compound  symmetry  system  theory  remark  result
SrPd$_{2}$Zn$_{2}$  I4/mmm  (001) face  the study of adsorption in HSE06 (starting from r2SCAN's structures)  -  ΔE_H* (HSE06) -0.399 eV
Gd$_{2}$SbO$_{2}$  I4/mmm  -  r2SCAN  -  net magnetic moment μ 0.00 Bohr magnetons per atom
BaW$_{2}$TeO$_{9}$  P2$_{1}$  -  r2SCAN  -  B$_{0}$ 64 GPa
KAuCd$_{2}$  R3m  -  r2SCAN  -  net magnetic moment μ 0.00 Bohr magnetons per atom
LaTiSb$_{3}$  Pbcm  face: (1 0 0)  a learned potential, on slabs that it relaxed and DFT didn't  -  weighted surface energy ⟨γ⟩ from the Wulff construction (slabs optimised with an ML potential, not with DFT) 1.07 J m-2; relative area of the predominant {hkl} family on the equilibrium crystal shape (ECS), from MLIP-optimized slabs without DFT reoptimization 18 %; equilibrium morphology flatness from MLFF-optimised slabs without DFT re-optimisation 1.17; Wulff shape elongation (MLIP-relaxed slabs, no DFT relaxation) 1.03; ECS sphericity from MLFF-relaxed slabs without DFT relaxation 0.97; area fraction of {100} facets in the Wulff shape (MLIP-relaxed slabs, no DFT relaxation) 7 %
Cu₁₆Zn₈Sn₇ReS₃₂  I4̄, #82  -  r2SCAN  the magnetic order is undecided  maximum local moment m$_{max}$ 0.44 μB; magnetization 0.01 T; magnetic energy difference ΔE = E$_{other}$ − E$_{FM}$ (lowest-energy other order) -1 meV per magnetic atom
TaNb$_{2}$C$_{3}$  C2/m  -  r2SCAN  -  mean atomic volume 11.2 Å^3/atom
CsEuAsSe$_{3}$  P2$_{1}$/c  (100) face  r2SCAN+rVV10  -  VBM depth below vacuum 2.01 eV
SrLa$_{7}$Cu$_{4}$Sn$_{4}$O$_{24}$  Pm  (101) face  r2SCAN  -  surface energy σ 1.17 J m-2
Nb$_{2}$WMo$_{2}$  Cmcm  -  r2SCAN  -  mean atomic volume 16.5 Å^3/atom
LaTa$_{2}$Ge$_{2}$  I4/mmm  -  r2SCAN  -  equilibrium crystal shape (ECS) elongation 1; ECS flatness 1.27; area-weighted mean surface energy from the Wulff construction 1.69 J m-2; nanoparticle formation energy (size 5 nm) -0.316 eV per atom; Wadell sphericity of the Wulff polyhedron 0.94
ordered Cd$_{0.8}$Zn$_{0.2}$Te  R3m  -  r2SCAN+rVV10  -  interband spacing to the next-higher band at the electron band edge 0.67 eV; minimum splitting between the top two valence bands near the VBM 0.00 eV; effective hole mass m$_{h}$* along the direction of smallest mass 0.49 mₑ; hole effective mass in the heaviest direction 1.67 mₑ; depth of the highest opposite-spin valence state below the valence band maximum 0.00 eV; energy separation to the next band at the valence band maximum 0.00 eV
Ba$_{3}$SnN  P6$_{3}$/mmc  (21$\bar{3}$0) face  r2SCAN  -  workfunction 2.33 eV
YNb$_{15}$B$_{16}$  Cmm2  -  r2SCAN  -  ΔE$_{f}$ -0.78 eV per atom
orthorhombic Y$_{3}$Ge$_{5}$  -  -  PBEsol  -  net magnetic moment μ 0.00 Bohr magnetons per atom
Mo$_{2}$AlGe$_{3}$  P3$_{2}$12  (10$\bar{1}$0) face  r2SCAN  -  surface energy σ 1.82 J m-2
Fe4Ni3  P-1  neutral Ni vacancy, Ni-rich  r2SCAN  -  formation energy 2.00 eV
V$_{2}$SnC MAX phase  -  NSP calculation  r2SCAN  -  ρ 7.15 g/cm3; E$_{coh}$ per atom 5.44 eV per atom; density of states at the Fermi level 0.617 per eV per atom
K$_{4}$UO$_{5}$  P$\bar{1}$  (001) face  r2SCAN  -  surface energy σ 0.45 J m-2
orthorhombic Pt$_{3}$Si  -  (011) face  r2SCAN  on (011), O next to Si, H to Pt  E$_{a}$(H$_{2}$O* dissociation, r2SCAN) 0.43 eV; DFT-r2SCAN transition-state energy for bond cleavage in H$_{2}$O -0.044 eV; final-state energy for H$_{2}$O dissociation onto adjacent sites (r2SCAN) -1.04 eV
CaSeO$_{3}$  P2$_{1}$/c  -  r2SCAN+rVV10  -  mean atomic volume 13.9 Å^3/atom
BiMgScSe$_{4}$  P2/m  -  HSE06  -  theoretical electronic band gap 1.29 eV
Ca$_{7}$Mg$_{4}$PtO$_{12}$  P3m1  -  PBE0  -  net magnetic moment μ 0.00 Bohr magnetons per atom
NiIrO4  Cmmm  -  r2SCANh  the magnetic order is undecided  maximum local moment m$_{max}$ 1.63 μB; magnetization 0.00 T